Computed values

Calculations on SnGe3Se4 (R-3m) with GGA-PBEsol yield a ΔHf of -0.29 eV atom⁻¹.

With DD-RSH-CAM, we obtain for triclinic C10H5FN2 (P-1, triclinic) a calculated VBM–CBM gap of 4.51 eV.

Calculations on Ti3Fe2Pt (P4/mmm) with r2SCAN meta-GGA yield a mass density of 9.133 g/cc, an average nearest-neighbor distance of 2.578 Å, a lattice parameter a of 2.888 Å, a unit-cell edge length c of 9.816 Å and a mean distance between the platinum site and the 12 closest atoms of 2.824 Å.

With TM, we obtain for tetragonal Pb2TiO4 (I4/mmm, tetragonal) (at p = 6 GPa) a calculated direct band gap of 1.495 eV.

Calculations on tetragonal In4SbSe3 (I4/mmm, tetragonal) ((001)-plane biaxial strain: +1%, cell clamped out of plane) with MS-PBEl yield a density of states within about 0.2 eV of the Fermi energy of 0.366 states/eV per atom.

With PBEsol+DMFT, we obtain for orthorhombic NiAu5In2 (Pmm2, orthorhombic) a largest persistent d-electron local moment in the paramagnet of 0.220 Bohr magnetons, a max. instantaneous d moment of 0.990 Bohr magnetons and a quasiparticle mass enhancement of 1.410.

Calculations on wurtzite ZnTe (P63mc) (-1% uniaxial strain along [11-20]) with GLLB-SC yield a hole effective mass (harmonic mean over directions) of 0.281 m0. In the lab, unstrained ZnTe (phase not stated) shows a hole mass of 0.6 m_e (300 K, zincblende and wurtzite not distinguished).

Calculations on monoclinic Nb2Pd7 (C2/m, monoclinic) with GGA-PBEsol (remark: doubtful: it relaxed to a cell whose proportions differ from the given one's by over 8%) yield a calculated VBM–CBM gap of 0.00 eV.

Calculations on tetragonal Cr8Co (I4/mmm, tetragonal) with r2SCAN meta-GGA yield a net spin moment of 0.36 Bohr magnetons per atom.

Calculations on orthorhombic ordered Cd0.25Mg0.75O (Pmm2, orthorhombic) with r2SCAN meta-GGA yield an optical absorption threshold at 10 per micron of 3.494 eV, an optical reflectivity at a wavelength of 589 nm of 9.724 %, a n(589 nm) of 1.906, an extinction coefficient k at 589 nm of 0.000, a n(193 nm) of 1.904 and an extinction coefficient k at 193 nm of 0.373.

With GGA-PBEsol, we obtain for tetragonal CaAgSn2 (P4/nmm, tetragonal) an atomic volume of 23.8 Å³/atom.

Calculations on HfTi7O16 (P1) (+2% uniaxial strain along [001], other dimensions held) with GW (G0W0 from r²SCAN) yield a calculated VBM–CBM gap of 3.89 eV.

With B3PW91, we obtain for tetragonal ordered Cs1.5Rb0.5Se (P-4m2, tetragonal) a calculated direct band gap of 3.080 eV.

Calculations on Ti3NbCu3 (R3m) with r2SCAN meta-GGA yield a ΔHf of 0.15 eV atom⁻¹.

Calculations on Y3ScO6 (R-3) with r2SCAN meta-GGA yield a calculated VBM–CBM gap of 5.17 eV.

Calculations on rhombohedral Ca3Ni2O6 (R-3c, rhombohedral) with HSE06 hybrid DFT yield a net spin moment of 0.18 Bohr magnetons per atom.